DFT results

Formula & Space group & Case & Theory & Remark & Result \\
\hline
AlN(0001) with every outermost Al atom capped, 75% by NH₂ and 25% by NH₃ & - & reaction N-H* + RuCp2 → N-Ru(C5H5)* + CpH (RuCp2 = bis(cyclopentadienyl)ruthenium), 1.00 nm² cell & HSE06-D3(BJ)//r²SCAN+rVV10 & not checked against measurements; the polar slab has an unscreened field & reaction energy from the separated reactants to the separated products 1.10 eV \\
an N dangling bond (backed by two Si) near the interface of Si3N4 on the polar faces of Al0.25Ga0.75N & - & 5.2 Å into the amorphous Si3N4 from interface 1, the metal face, (0001), of Al0.25Ga0.75N against Si3N4, total charge 0, reaction: N• + H2 → N-H + H & LC-ωPBE & one path at one site in one model; not checked against measurements & activation barrier in the forward direction 0.72 eV; reverse barrier 1.02 eV; energy of reaction (final minus initial state) -0.30 eV \\
hexagonal ZrP & - & r2SCAN structure & LAK & - & ballistic conductance per unit area across the (0001) plane 0.230 ×10¹⁵ S/m²; ballistic conductance per unit area across the (101̄0) plane 0.330 ×10¹⁵ S/m²; ballistic conductance per unit area across the (112̄0) plane 0.338 ×10¹⁵ S/m²; ballistic conductance per unit area across the (101̄1) plane 0.325 ×10¹⁵ S/m² \\
gas-phase reaction Ir(Me-amd)3 + H2O → Ir(OH)(Me-amd)2 + HMe-amd & - & Me-amd: N,N'-dimethylacetamidinato & ωB97M-V//PBE0-D3(BJ) & not checked against measurements & enthalpy of reaction at 298 K 115.9 kJ mol⁻¹; ΔG_rxn at 298 K and 1 bar 114 kJ mol⁻¹; ΔG_rxn at 500 K and 1 bar 107 kJ mol⁻¹; ΔG_rxn at 700 K and 1 bar 99 kJ mol⁻¹ \\
bare W(110) versus amorphous SiO2 with 4.1 OH per nm² & - & initial uptake of trichloro(cyclopentadienyl)hafnium after the inhibitor acetylacetone (enol) (100 Pa; a full layer wherever it stays), precursor at 10 Pa & transition-state theory on optB88-vdW//r²SCAN+rVV10 (no better than guessing on published processes) & r2SCAN+rVV10 missed its lab check on sticking probabilities; first steps on ideal surfaces, not a film's selectivity; one patch of a glass that a learned potential made; the limits are for a further step that takes 1 s or no time; the slab has a lower form; this approach missed its lab check on selectivity; uptake on SiO2 may be too low; uptake on W(110) is rough & log10 uptake-rate ratio, W(110) over SiO₂, at 150 °C (lower bound) -22.2; log10 uptake-rate ratio, W(110) over SiO₂, at 250 °C (lower bound) -19.2; log10 uptake-rate ratio, W(110) over SiO₂, at 350 °C (lower bound) -18.1; upper limit of log10 of the uptake rate on W(110) over that on SiO₂ at 150 °C -20.4; upper limit of log10 of the uptake rate on W(110) over that on SiO₂ at 250 °C -16.7; upper limit of log10 of the uptake rate on W(110) over that on SiO₂ at 350 °C -13.9 \\
beta-Si₃N₄ & P6₃/m & phosphorus interstitial & DD-RSH-CAM & a lower state may be missing; this method missed its lab check on levels & zero-phonon line for hole capture in charge state -1 3.79 eV; structural relaxation energy after a defect of charge -1 captures a hole 0.79 eV; avg. phonon energy (h⁺ capture at q = -1) 81 meV; lower bound on the HR factor for hole capture at charge -1 9.8; classical barrier height E_b for nonradiative h⁺ capture at q = -1 2.84 eV; PL peak position for radiative hole capture by the -1 charge state 3.00 eV \\
aqueous conversion of [Cu(C3H2O4)2(H2O)]²⁻ (square pyramidal, doublet, ligand bound by 4 carboxyl O) to [Cu(C3H2O4)2]²⁻ (square planar, doublet, ligand bound by 4 carboxyl O) & - & balanced by liquid water; ligand, in any protonation state: malonate & PBE0-D3(BJ)/SMD//B3LYP-D4 with no outer waters & not checked against measurements & standard ΔG at 25 °C -3.5 kJ mol⁻¹ \\
the gas-phase dissociation CH2NHMe → MeN=CH2 + H & - & parent molecule: methylaminomethyl radical & ωB97M-V//ωB97X-D3(BJ) & not checked against measurements & bond strength (BDE, 0 K) 1.51 eV \\
bare TiN(100) & - & C atom (bonded to 3 H and C; one of 2 alike) of intact adsorbed acetylacetone (enol), coverage 0.86 per nm² & r²SCAN ΔSCF on r²SCAN+rVV10 geometries & not checked against measurements & initial-state part of the C 1s shift (relative to C bonded to 3 H and C in gaseous Hacac, 1.49 Å from its heavy neighbour, after adding the adsorbate-free surface's work function) -1.13 eV \\
reduced-density amorphous InGaZnO₄ (ρ = 5.24 g cm⁻³) & - & In atom (bonded to 4 O; 3.15 Å from the defect) at an O vacancy (charge 0; the missing O was bonded to 2 In, 1 Ga and 1 Zn; nearest metals Ga at 1.6 Å, Zn at 1.7 Å, In at 2.5 Å, In at 3.2 Å and Ga at 3.8 Å) & r2SCAN & such values missed their lab check, which had only other elements; a learned potential made the glass & C_Q(¹¹⁵In) -301 MHz; EFG tensor asymmetry 0.73 \\
calcium fluoride CaF₂ & Fm3̄m & fluorite-type structure, in shear on (001) along [110], other stresses relaxed & r2SCAN & - & lowest phonon frequency at 14% shear strain (small-supercell wavevectors, translational modes excluded, negative if imaginary) 2.28 THz; lowest phonon frequency at 17.5% shear strain (small-supercell wavevectors, translational modes excluded, negative if imaginary) 0.43 THz \\
4-atom Cu cluster on the Al(111) surface & - & lowest form found, unreacted with the surface & r²SCAN+rVV10 & this method missed its lab check & cluster binding energy per atom vs. separated adatoms on the surface (positive = bound) 0.49 eV; energy to remove one atom from the cluster as an isolated adatom 0.67 eV; energy per atom relative to the bulk metal 0.57 eV; cluster binding energy per atom with respect to atoms in vacuum (> 0 if bound) 3.57 eV; E_2 + E_2 − E_N (adsorbed clusters, N the total number of atoms) 0.99 eV \\
O-site N dopant in amorphous InGaZnO (In/Ga/Zn = 4/2/3) & - & at an O site originally bonded to In at 2.05 Å, In at 2.10 Å, In at 2.11 Å, Fermi level at the conduction band minimum, against ½N2 and ½O2 & HISS & a learned potential made the glass; not checked against measurements, and a related check on crystals missed; one site in one model & E_f (q = +1) 6.30 eV; E_f (q = -1) 4.30 eV \\
third transition state in the aqueous cleavage of the Si-Ge bond of SiH(GeH3)(OH)-GeH3 (a cluster model of SiGe) by F⁻ & - & 3 further explicit waters, etchant at 1 mol/L, associative path; at this point: H transfer & ωB97M-V/SMD//B3LYP-D4 & - & intrinsic atomic orbital partial charge on the central silicon atom 1.29 e; IAO partial charge of the leaving germanium atom -0.14 e \\
an isolated pair of neutral He and As atoms & - & lowest electronic state found, the interaction energy over the bare nuclei's repulsion & scalar-relativistic r²SCAN & not checked against measurements & φ(r = 0.3 Å) 0.175; φ(r = 0.35 Å) 0.142; φ(r = 0.4 Å) 0.117; φ(r = 0.45 Å) 0.0990; φ(r = 0.5 Å) 0.0839; φ(r = 0.6 Å) 0.0598 \\
Ru & P6₃/mmc & Ir substituting for Ru at the unstable stacking fault for 1/3[11̄00] slip on (0001) & RPBE on r²SCAN geometries & not checked against measurements; the reference site may not be converged & segregation energy at the site closest to the fault plane (negative = bound) -0.065 eV \\
ZrC & Fm-3m & coherent twin boundary through the cations on (111) & PBEsol on r²SCAN geometries & not checked against measurements & fault energy per unit area 701 mJ/m² \\
amorphous indium gallium oxide with an atomic In:Ga ratio of 1:1 & - & O atom (bonded to 2 In and 2 Ga at 1.94 to 2.23 Å), defect-free, quenched sample 3 & LAK on r²SCAN geometries & such values missed their lab check; a learned potential made the glass & ¹⁷O NMR quadrupolar coupling parameter C_Q 2.26 MHz \\
amorphous Al2O3 with 7.2 OH per nm² & - & reaction O-H* + MoCl5 → O-MoCl4* + HCl at a full inhibitor layer of 1-octanethiol (bound by OctSH + OH* → C8H17S* + H2O; 4.5 per nm²), less one molecule per cell,, 1.11 nm² cell, gas at 10 Pa & transition-state theory on HSE06-D3(BJ)//r²SCAN+rVV10 & not checked against measurements; no saddle was found; one patch of a glass that a learned potential made; the products lie above the transition state; the slab has a lower form; with estimated vibrations & log10 of net reaction events per site per second at 250 °C, disregarding competing reactions -1.9; log10 of net reaction events per site per second at 400 °C, disregarding competing reactions -1.1; log10 of net reaction events per site per second at 550 °C, disregarding competing reactions -0.6 \\
amorphous indium zinc oxide with an atomic In:Zn ratio of 1:3 & - & O atom (bonded to 1 In and 3 Zn; 3.41 Å from the defect) at interstitial H (charge -1; as a hydroxyl; nearest metals Zn at 2.2 Å, Zn at 2.4 Å, Zn at 2.4 Å, Zn at 2.4 Å and Zn at 2.4 Å) & r2SCAN & such values missed their lab check; a learned potential made the glass; it may ionize in a larger cell; metals trap two of the electrons, and in HSE06 such forms are almost never as stable as charge +1 & ¹⁷O NMR quadrupolar coupling parameter C_Q 2.31 MHz; EFG tensor asymmetry 0.35 \\
gaseous tetraisopropoxozirconium (Zr(OiPr)4) & - & Zr atom (bonded to 4 O), isolated molecule & HSE06 ΔSCF on r²SCAN+rVV10 geometries & its lab check passed, but lacked some of these elements; its calibration, in a metal, may not carry over; less sure for a transition metal in a compound & Zr 3d5/2 CEBE (vs. vacuum, calibrated to one measured line) 186.64 eV \\
vacancy-compensated Fe-doped Pca2₁ Hf₀.₅Zr₀.₅O₂, Fe on 18.8% of cation sites and vacancies on 4.69% of O sites & - & stress-free, one quasi-random Hf13Zr13Fe6O61 cell, lowest unconstrained path found for polarization reversal in 32 formula units & r2SCAN & not checked against measurements; the path passes a structure below both polar states; the saddle is unconfirmed & ferroelectric switching barrier 21.2 meV per formula unit \\
substitutional nitrogen impurity (N_O) in amorphous Ga₂O₃ & - & mean over sites & HISS & a learned potential made the glass; not checked against measurements, and a related check on crystals missed; a single hole may be bound too weakly & donor ionization energy (+1/0) 2.18 eV; (0/−1) charge transition level below the CBM 1.86 eV; (+1/0) charge transition level above the VBM 2.42 eV; acceptor ionization energy (0/−1) 2.75 eV \\
regular Ga–O bond near the interface between amorphous InGaZnO₄ and amorphous Al₂O₃ on top of it & - & 2.3 Å into the amorphous InGaZnO4 from interface 1, total charge 0, reaction: among the atoms of Ga-O + H2, a step that breaks Ga-O, In-O, In-O, In-O, Zn-O, Zn-O, Zn-O, O-Al and H-H and forms In-O, In-O, Zn-O, Zn-H, Zn-O, O-H and O-Al & r²SCAN+rVV10 & one path at one site in one model; a more direct path may be much lower; may include a change elsewhere in the stack; not checked against measurements & apparent reaction barrier measured from the isolated neutral site and gaseous H₂ 1.37 eV \\